DFT results

formula; space group; case; method; remark; result
strontium germanate(100) surface; P21/c, monoclinic; -; G₀W₀@r2SCAN, with the vacuum from r2SCAN; -; "depth of the G0W0 conduction band minimum below the vacuum level at the most stable surface 2.61 eV; IP (G0W0, most stable surface) 8.80 eV"
SrCa3Mg4Si8O24; P2; (011) surface; G₀W₀@r2SCAN, with the vacuum from r2SCAN; -; "depth of the G0W0 conduction band minimum below the vacuum level at the most stable surface 1.08 eV; IP (G0W0, most stable surface) 9.55 eV"
Ba2SrP2O8(0001) surface; R-3m, rhombohedral; -; G₀W₀@r2SCAN, with the vacuum from r2SCAN; -; "depth of the G0W0 conduction band minimum below the vacuum level at the most stable surface -2.73 eV; IP (G0W0, most stable surface) 5.82 eV"
Ca3VN3; Cmcm; (010) surface; G₀W₀@r2SCAN, with the vacuum from r2SCAN; -; "depth of the G0W0 conduction band minimum below the vacuum level at the most stable surface 1.01 eV; IP (G0W0, most stable surface) 2.68 eV"
LaAsO3(11-1) surface; P21/m, monoclinic; -; G₀W₀@r2SCAN, with the vacuum from r2SCAN; -; "depth of the G0W0 conduction band minimum below the vacuum level at the most stable surface 1.79 eV; IP (G0W0, most stable surface) 6.66 eV"
Nb4Ti3Ba8O24(11-20) surface; P3m1, trigonal; -; G₀W₀@r2SCAN, with the vacuum from r2SCAN; a learned potential puts a cut that couldn't be used 0.31 J/m² lower; "depth of the G0W0 conduction band minimum below the vacuum level at the most stable surface 3.20 eV; IP (G0W0, most stable surface) 7.03 eV"
ZnPdF6; R-3; (01-12) surface; band alignment in G0W0 (on r2SCAN's bands); -; depth of the G0W0 conduction band minimum below the vacuum level at the most stable surface 6.56 eV
monoclinic aluminium niobate(001) surface; -; -; G₀W₀@r2SCAN, with the vacuum from r2SCAN; -; "depth of the G0W0 conduction band minimum below the vacuum level at the most stable surface 2.90 eV; IP (G0W0, most stable surface) 8.83 eV"
Al2Si2O7(11-1) surface; C2/c, monoclinic; -; G₀W₀@r2SCAN, with the vacuum from r2SCAN; -; "depth of the G0W0 conduction band minimum below the vacuum level at the most stable surface 1.62 eV; IP (G0W0, most stable surface) 10.49 eV"
GaSiO3(10-11) surface; P-31m, trigonal; -; G₀W₀@r2SCAN, with the vacuum from r2SCAN; about 0.7 eV less on a face of like energy; "depth of the G0W0 conduction band minimum below the vacuum level at the most stable surface 1.94 eV; IP (G0W0, most stable surface) 8.57 eV"
silicon dicarbodiimide(100) surface; Pn-3m, cubic; -; G₀W₀@r2SCAN, with the vacuum from r2SCAN; a learned potential puts a cut that couldn't be used 0.38 J/m² lower; "depth of the G0W0 conduction band minimum below the vacuum level at the most stable surface 2.42 eV; IP (G0W0, most stable surface) 9.41 eV"
MgAl2GeN4; I-42m; (110) surface; G₀W₀@r2SCAN, with the vacuum from r2SCAN; from the mean of two faces 0.8 eV apart; "depth of the G0W0 conduction band minimum below the vacuum level at the most stable surface 1.99 eV; IP (G0W0, most stable surface) 7.37 eV"